1. bismuth indate (010) surface (Pna2₁), d_slab = 11.3 Å: PBEsol E_surf 0.90 J/m2
2. Cr₃Rh₄ (C2/m): r²SCAN E_form 0.12 eV per atom
3. BiNY₂ (P4/nmm): r²SCAN E_form -1.52 eV per atom
4. Co4Cu3 (R-3m), (11-20) surface, 6.2 Å film: PBEsol E_surf 2.50 J/m2
5. BiLaO₉Sc₃Y (Cm): LDA (remark: doubtful) hole effective mass (harmonic mean over directions) 2.704 mₑ
6. Al₃LaO₆ (001) surface (C2/c), d_slab = 10.9 Å: PBEsol electron affinity 2.49 eV
7. Ca4La (R-3m), (11-20) surface, 5.7 Å film: r2SCAN+SOC vacuum work function 2.84 eV
8. MgAg5 (Amm2): TM computed VBM–CBM gap 0.00 eV
9. AgHfZr (I4mm): PBEsol mean atomic volume 20.3 Å³/atom
10. K₃SiTe₃ (C2/m), neutral Si vacancy, 28-atom cell, chemical potentials of the pure elements: PBEsol E_f 2.70 eV
11. TiTa2Mo6 (P-31m): EAM (force field) modulus of rigidity (Hill average) 97.64 GPa, Hill Young's modulus E_H 255.7 GPa, c11 358.1 GPa, c12 155.9 GPa, c13 153.6 GPa, c33 368.2 GPa
12. FeNb₆Rh (Pm3̄), Pt atom occupying a Rh lattice site, site fraction 1/4: r2SCAN+rVV10 (remark: doubtful: the average over energy may be far from the value at the Fermi level itself, and can even change the other way) DOS near E_F (about ±0.4 eV) 0.754 states/eV per atom
13. MgO₁₀V₄ (Amm2): HISS highest spin moment of any atom 0.770 μB
14. Co₅Pd (110) surface (P4/mmm), d_slab = 3.6 Å: PBEsol magnetic moment 1.60 μB per atom
15. Ag₁₅Pt (P6̄m2), neutral Ag vacancy (site 2 of 5), calculated in a cell of 32 atoms: HSE06 DOS near E_F (about ±0.4 eV) 0.256 states/eV per atom
16. S₂SnSr (P2₁/m): HSE06 computed smallest direct gap 0.915 eV
17. Y5PtSe4 (I4/mmm), (100) surface, 4.0 Å film: HSE06 (remark: doubtful: it includes the strain energy of another functional's geometry) E_surf 1.01 J/m2
18. HfMo₂N₄Ti (010) surface (C2/m), d_slab = 5.8 Å: HSE06 DOS near E_F (about ±0.2 eV) 0.229 states/eV per atom
19. CsCl-type CoSi (Pm-3m): r2SCAN-L DOS near E_F (about ±0.4 eV) 0.591 states/eV per atom, spin polarization near the Fermi level -58.46 %, highest spin moment of any atom 0.751 μB
20. Mn₃O₄Rb₂ (P1̄), Al atom occupying a Mn lattice site (site 2 of 2), site fraction 1/12: PBEsol (remark: not the ground state) computed occupied-unoccupied gap 0.000 eV
21. MgYCu (P-62m): LAK (remark: doubtful: it includes the strain energy of another functional's geometry) E_form -0.21 eV per atom
22. strontium iron niobate (P2₁/c), neutral Sr-on-Nb antisite, calculated in a cell of 40 atoms: HSE12 (remark: not the ground state; doubtful) highest spin moment of any atom 4.188 μB
23. AsCoNb₄ (P4/mcc): SevenNet-l3i5 (machine-learned potential) c44 35.09 GPa, Poisson's ratio (Hill) 0.437, isotropic aggregate V_P 5.428 km s⁻¹, isotropic aggregate V_S 1.821 km s⁻¹, elastic Debye temperature θ_D 241.4 K
24. BaPd₂SbSn (100) surface (P4/nmm), d_slab = 4.7 Å: HISS DOS near E_F (about ±0.2 eV) 0.594 states/eV per atom